- rhombohedral ordered In0.5Ga0.5S (R3m): HSE06+D3(BJ) minimum optical phonon frequency ω_min at the Γ point (imaginary modes negative) 25.86 cm-1
- half-Heusler ZrCoAs, -1.2% (001) biaxial strain: PET-OMat-S (machine-learned potential) (remark: without LO-TO splitting) highest Γ-point phonon frequency 255 cm-1
- orthorhombic Pb3TeO4I2 (Amm2): DFT (r2SCAN) minimum optical phonon frequency ω_min at the Γ point (imaginary modes negative) 40.39 cm-1, one-third of the trace of the high-frequency dielectric tensor 6.109, directionally averaged long-wavelength refractive index 2.472
- WC-type MoC, +2% (10-10) biaxial strain: hybrid DFT (HSE06) calculated band gap E_g 0.00 eV [lab value: unstrained MoC (NaCl type, Fm-3m): band gap = 0 eV (a metal, no gap)]
- rhombohedral Zn3GaAlSe6 (R3m): r2SCAN+D4 volume per atom 22.5 Å³/atom
- orthorhombic LaLuAg2Cu2Zn6 (Imm2), -0.8% (010) biaxial strain: HSEsol calculated band gap E_g 0.00 eV
- monoclinic ordered As2Se1.5Te1.5 (Cm), -2% (100) biaxial strain: M08-SO calculated band gap E_g 2.49 eV [lab value: unstrained As2Se1.5Te1.5 (alloy, amorphous): optical gap = 0.94 eV (optical absorption edge)]
- tetragonal Cs2K2OAt2 (I4/mmm): SG4 CBM effective mass 0.29 m0
- Pt5Cd (P4/mmm): vdW-DF-C09 minimum optical phonon frequency ω_min at the Γ point (imaginary modes negative) 46.61 cm-1
- orthorhombic Zr2Pd (Fmmm): DFT (r2SCAN) a 4.714 Å, b lattice parameter 4.719 Å, unit-cell parameter c 10.80 Å, density ρ 7.985 g/cm³, average nearest-neighbour interatomic distance 2.899 Å, mean interatomic distance between zirconium and its 14 nearest neighbouring atoms 3.176 Å [lab value: Zr2Pd (amorphous): density = 7.85 g/cm³ (melt-spun metallic glass, nominal composition)]
- rhombohedral Y2Si (R-3m): hybrid DFT (HSE06) (remark: without LO-TO splitting) highest Γ-point phonon frequency 271 cm-1
- BaAu2Zn2 (I4/mmm): r2SCAN+SOC volume per atom 22.7 Å³/atom